DFT results

| formula | symmetry | system | method | remark | result |
|---|---|---|---|---|---|
| SiHF + I⁺ + 2e⁻ channel in the electron ionization of gas-phase SiHFI | - | - | ωB97M-V//ωB97X-D3(BJ) | not checked against measurements | thermochemical threshold energy at 0 K 12.02 eV |
| BF* + H* → HF* + B* on Mo(110) | - | - | harmonic transition-state theory on r2SCAN+rVV10//rev-vdW-DF2 | the same calculation in rev-vdW-DF2 missed its lab check on barriers; only an estimate, as no saddle converged | log10 of the forward rate constant in s⁻¹ (200 °C, per site at unit coverages) -15.3; log10 of the forward rate constant in s⁻¹ (300 °C, per site at unit coverages) -10.3; log10 of the forward rate constant in s⁻¹ (400 °C, per site at unit coverages) -6.7; log10 of the backward rate constant in s⁻¹ (300 °C, per site at unit coverages) 7.3 |
| hafnium oxide | - | O primary knock-on atom (PKA), baddeleyite-type monoclinic phase with a < b < c and β = 99°, 192-atom cell, T = 0 K, one run, primary knock-on atom bonded to 4 Hf, launched with 24.8 eV at ~3° off [010] and 48° from head-on with a bonded neighbour, aimed to miss the O atom 2.7 Å ahead by 0.4 Å | r2SCAN molecular dynamics | may be off, as a trajectory didn't conserve energy well | potential energy over the perfect crystal's (at 313.19 fs) 11.67 eV; potential energy over the perfect crystal's (at 470.68 fs) 9.74 eV; potential energy over the perfect crystal's (at 703.18 fs) 8.08 eV |
| the gas-phase dissociation Sb(vinyl)3 → Sb(vinyl)2 + C2H3 | - | - | PBE0-D3(BJ)//ωB97X-D3(BJ) | not checked against measurements | bond dissociation energy at 0 K 2.60 eV |
| SiH<sub>2</sub>I<sub>2</sub>(a) → SiH<sub>2</sub>I(a) + I(a) on the Cu(111) facet | - | - | harmonic transition-state theory on RPBE//rev-vdW-DF2 | an adsorbate has partly split; it probably has a faster way to split | log10 of the forward rate constant in s⁻¹ (200 °C) 12.2; log10 of the forward rate constant in s⁻¹ (300 °C) 12.2; log10 of the forward rate constant in s⁻¹ (400 °C) 12.2 |
| InGaZnO<sub>4</sub> (amorphous, low density, 4.75 g/cm³) | - | quenched, defect-free, sample ID 6 | LAK ΔSCF on r2SCAN geometries | such values missed their lab check; a learned potential made the glass | change in the mean binding-energy difference O 1s less In 3d (relative to crystalline In2O3) 0.07 eV; change in the mean binding-energy difference O 1s less Ga 2p (relative to crystalline β-Ga2O3) -0.26 eV; change in the mean binding-energy difference O 1s less Zn 2p (relative to crystalline ZnO) -0.24 eV |
| H_O (one H on an O site) in amorphous In-Ga-Zn oxide with In:Ga:Zn = 3:1:1 | - | H bound to a pair of In atoms at distances of 1.80 and 2.02 Å, q = -1, no O closer to H than the one at 2.56 Å | DFT (r2SCAN) | a learned potential made the glass; this method's wavenumbers just missed their lab check | highest harmonic wavenumber of H 1493 cm-1; Bader charge of H -0.43 e |
| the first transition state in the aqueous oxidation of the Si-Ge bond of Si(OSiH3)2(GeH3)-GeH3 (a cluster model of SiGe under its native oxide) by H2O2 | - | 3 further explicit waters, etchant at 1 mol/L, multistep oxidation; at this point: Si-O forms and H transfer | B3LYP-D4/C-PCM | - | Si-Ge distance (bond to the leaving group) 2.405 Å; magnitude of the imaginary frequency 411 cm-1; Si-O distance (forming bond) 2.003 Å; angle between the forming bond and the bond to the leaving group 84 degrees |
| bare RuAl(110) | - | surface Ru atom (bonded to 6 Al and 4 Ru, and to N and Si of the adsorbate; 0.2 Å above the adsorbate-free surface's top heavy atom; one of 2 alike) beside intact adsorbed SiH2(NMe2)2, coverage 1.00 per nm² | RPBE ΔSCF on r2SCAN+rVV10 geometries | its lab check passed, but had no case like this; its calibration, in a metal, may not carry over; at best metastable, as a reacted form is lower | core-level Ru 3d5/2 binding energy (from the Fermi level, calibrated to one measured line) 279.03 eV |
| Al<sub>0.67</sub>Sc<sub>0.33</sub>N:La (8.33 cat%), layered hexagonal structure with the layers fixed flat | - | pinned to the wurtzite polymorph's (0001) surface mesh, biaxial in-plane strain of 0%, cation disorder from a single Al<sub>28</sub>Sc<sub>16</sub>La<sub>4</sub>N<sub>48</sub> SQS | r2SCAN+rVV10 | - | effective coordination number of Al 3.4; mean bond length of Al 1.862 Å; effective coordination number of Sc 4.0; mean bond length of Sc 2.049 Å; effective coordination number of La 4.3; mean bond length of La 2.278 Å |
| CH<sub>2</sub>NHC(a) → CHNHC(a) + H(a) on the Ru(10-11) facet | - | - | rev-vdW-DF2 | - | C-H distance in the transition state (breaking bond) 1.59 Å; magnitude of the transition state's imaginary frequency (rigid slab) 872 cm-1; net Bader charge on the adsorbate in the transition state -0.81 e; zero-point correction to the forward barrier -0.16 eV |
| HfO<sub>2</sub> with the monoclinic P21/c structure, Al acceptors on 6.25% of the cation sublattice, O-site vacancies (1.56%) providing charge compensation | - | epitaxially strained to the (111) plane of the polar phase at +1% biaxial strain, in its own lowest-energy orientation, single Hf<sub>30</sub>Al<sub>2</sub>O<sub>63</sub> SQS | r2SCAN+rVV10 | the monoclinic phase is strongly distorted | mean Bader charge of Al 2.59 e; mean Bader charge of Hf 2.73 e; mean Bader charge of O -1.38 e |
| glassy Hf<sub>2</sub>Si<sub>2</sub>O<sub>5</sub>N<sub>2</sub> | - | reaction Si-O + H2O → Si-OH + H-O of one molecule with one Si-O bond, one representative bond, r = 1.59 Å, attacked atom Si (neighbors O ×4), leaving atom O (neighbors Si ×1, Hf ×1, bond angle 129°) | PBE0-D3(BJ) on r2SCAN+rVV10 geometries | not checked against measurements; a learned potential made the glass; other bonds change too; the search is unsure in glasses with a metal | energy of the molecule beside the bond before it reacts (relative to the free gas and the empty glass) 0.71 eV |
| Pca2₁ Hf<sub>0.5</sub>Zr<sub>0.5</sub>O<sub>2</sub> with 3.12% Zn on cation sites, compensated by vacancies on 1.56% of O sites | - | (001) film, 0% biaxial strain, one Zr<sub>16</sub>Hf<sub>15</sub>ZnO<sub>63</sub> SQS | DFT (LDA) | not checked against measurements | lattice constant a 5.190 Å; lattice constant b 4.995 Å; lattice constant c 5.027 Å |
| rhodium diselenide | Pnma | crystal structure from r²SCAN, cell edges b, c, a in order of increasing length | PBEsol + Boltzmann transport with a constant relaxation time | the same calculation in r2SCAN missed its lab check on Hall coefficients for a constant mean free path; it has a gap, or nearly one, in some functional, so may be no metal | ordinary weak-field Hall coefficient at 295 K (negative if electron-like) (field along a) -14.7 ×10⁻¹⁰ m³/C; ordinary weak-field Hall coefficient at 295 K (negative if electron-like) (field along b) -45.0 ×10⁻¹⁰ m³/C; ordinary weak-field Hall coefficient at 295 K (negative if electron-like) (field along c) -27.9 ×10⁻¹⁰ m³/C; ordinary weak-field Hall coefficient at 295 K (negative if electron-like) (averaged over directions) -29.2 ×10⁻¹⁰ m³/C |
| In2O3 (Ia-3) with Ti on 6.25% of the In sites (1.9×10²¹ cm⁻³) | - | periodic array of neutral dopants, site beside 6 O, at the undoped r2SCAN lattice, site symmetry 2, no spin-orbit coupling | DFT (r2SCAN) | the same calculation in HSE06 missed its lab check; another form is close in energy, and other methods may prefer it | rise of the absorption edge (undoped host with as many electrons in rigid bands) 1.716 eV; optical effective mass (undoped host with as many electrons in rigid bands) 0.463 m_e; unscreened plasma energy (undoped host with as many electrons in rigid bands) 2.38 eV |
| gas-phase ion-pair formation e⁻ + Rh(EtCp)(cod) → Rh(cod)⁺ + EtCp⁻ + e⁻ | - | cod: 1,5-cyclooctadiene | ωB97M-V//ωB97X-D3(BJ) | not checked against measurements | thermochemical threshold energy at 0 K 8.24 eV |
| bare (0001)-oriented cobalt surface | - | F atom (bonded to C; one of 6 alike) of intact adsorbed hexafluorobutadiene, θ = 1.19 nm⁻² | r2SCAN ΔSCF on r2SCAN+rVV10 geometries | its lab check passed, but had no case like this | core-level F 1s binding energy (from the Fermi level, calibrated to one measured line) 686.06 eV |
| gaseous SF5Cl | - | name: chloropentafluorosulfur | ωB97M-V//ωB97X-D3(BJ) | - | adiabatic ionization energy 11.84 eV; adiabatic electron affinity 2.65 eV |
| CH<sub>3</sub>O(a) → CH<sub>3</sub>(a) + O(a) on the Ni(111) facet | - | - | RPBE//rev-vdW-DF2 | - | activation barrier from the adsorbed reactant 1.37 eV |
| the reaction Mo(HN(CH3)2)(N(CH3)2)(NH)* → Mo(N(CH3)2)(NH)* + HN(CH3)2* on Mo/N-terminated β-Mo2N(001) | - | - | harmonic transition-state theory on RPBE//rev-vdW-DF2 | the barrier may be too low, as DFT didn't follow the whole path | log10 of the forward rate constant in s⁻¹ (200 °C) 7.1; log10 of the forward rate constant in s⁻¹ (300 °C) 8.4; log10 of the forward rate constant in s⁻¹ (400 °C) 9.3; log10 of the backward rate constant in s⁻¹ (300 °C, per site at unit coverages) 6.7 |
| octafluorocyclobutane adsorbed on hydroxylated α-Al2O3(0001), with 15.3 bridging OH per nm² | - | adsorbed without dissociation, 0.73/nm² | r2SCAN+rVV10 | not checked against measurements | adsorption energy (negative if bound) -0.46 eV |
| polar Pca2₁ orthorhombic Hf<sub>0.5</sub>Zr<sub>0.5</sub>O<sub>2</sub> | - | zero stress, single Hf<sub>16</sub>Zr<sub>16</sub>O<sub>64</sub> SQS, homogeneous polarization switching via the tetragonal phase | HSE06 on r2SCAN+rVV10 geometries | - | computed band gap (at the transition state) 6.01 eV |
| SiHCl<sub>3</sub> on MnP-type RhSi(011), Si-terminated, in the b < a < c axis setting | - | - | r2SCAN+rVV10//rev-vdW-DF2 | the same calculation in rev-vdW-DF2 missed its lab check on binding energies | harmonic free energy of adsorption at 10 Pa (200 °C) 0.62 eV; harmonic free energy of adsorption at 10 Pa (300 °C) 0.86 eV; harmonic free energy of adsorption at 10 Pa (400 °C) 1.09 eV |
| silicon-I | - | complex formed by a platinum substitutional and the oxygen interstitial, charge -1, spin 1/2, about Cs symmetry, nucleus: Si with 1 Pt at 2.34 Å and 3 Si at 2.34 to 2.36 Å, 2.34 Å from the atom with the most spin, mean of 2 alike | r2SCAN on HSE06 geometries | sensitive to the k-mesh | net spin on the atom (in its Voronoi cell) 0.148 electrons |
| TiSi2 | Fddd | Al on Ti's site, with a the shortest axis and c the longest | PBEsol + defect scattering theory | not checked against measurements | residual resistivity in the dilute limit (averaged over directions) 26.0 μΩ cm per at.% |
| the gas-phase reaction BCl2(SH) → BCl2 + SH | - | - | a collision-limit estimate on ωB97M-V//PBE0-D3(BJ) | not checked against measurements | log10 of an upper bound on the high-pressure rate constant in s⁻¹ (200 °C) -31.1; log10 of an upper bound on the high-pressure rate constant in s⁻¹ (300 °C) -22.6; log10 of an upper bound on the high-pressure rate constant in s⁻¹ (400 °C) -16.6 |
| gaseous Co(NO)(N2) | - | name: (dinitrogen)(nitrosyl)cobalt | ωB97M-V//ωB97X-D3(BJ) | not checked against measurements; spin-contaminated | adiabatic electron affinity 1.14 eV |
| rhodium aluminide | Pm-3m | vanadium on a rhodium site at an antiphase domain boundary lying on (110), 1/2[1-11] shift, after a sideways translation away from the ideal geometry | DFT (r2SCAN) | - | Bader charge of V (on the site nearest the fault plane) 0.50 e; distance from V to its nearest atom (on the site nearest the fault plane) 2.626 Å; Bader charge of V (far from the fault) 0.32 e; distance from V to its nearest atom (far from the fault) 2.614 Å; relaxation volume (far from the fault) 2.6 Å³ |
| beta-silicon nitride | P6<sub>3</sub>/m | complex formed by magnesium on the silicon site and a nitrogen-site vacancy, at the N site with 3 Si neighbors (average distance 1.73 Å), spin moment 1 μB in the 0 charge state and 0 μB in the -1 charge state | DFT (r2SCAN) | one charge is never the lowest (negative U); such values missed their lab check | effective phonon energy (charge 0, along the 0/-1 configuration coordinate) 32 meV; relaxation energy (charge -1, from the geometry of charge 0) 1.50 eV; Huang Rhys factor (charge -1, from the geometry of charge 0) 32; effective phonon energy (charge -1, along the 0/-1 configuration coordinate) 42 meV; emission width at 0 K (electron capture at charge 0) 0.64 eV |
| amorphous ternary oxide containing indium and gallium in a mole ratio of 1 to 2 | - | O atom (bonded to 2 In and 1 Ga; 3.61 Å from the defect) at an O vacancy holding one H (charge -1; as H on metal; the missing O was bonded to 4 In; nearest metals In at 2.0 Å, In at 2.1 Å, In at 2.2 Å, In at 2.8 Å and Ga at 3.3 Å) | DFT (r2SCAN) | such values missed their lab check; a learned potential made the glass; metals trap two of the electrons, and in HSE06 such forms are almost never as stable as charge +1 | quadrupole coupling C_Q of ¹⁷O 5.88 MHz; field-gradient asymmetry η 0.80 |
| Al<sub>2</sub>Ti | Cmmm | chlorine on the aluminum site, 2b Wyckoff site of Al, a shorter than b | DFT (r2SCAN) | not checked against measurements | formation energy relative to that of Cl's most stable site (extreme Al-rich limit, where a native defect costs no energy) 1.74 eV; formation energy relative to that of Cl's most stable site (extreme Ti-rich limit, where a native defect costs no energy) 0.00 eV; formation energy relative to that of Cl's most stable site (chemical potentials midway between their two extremes) 0.59 eV |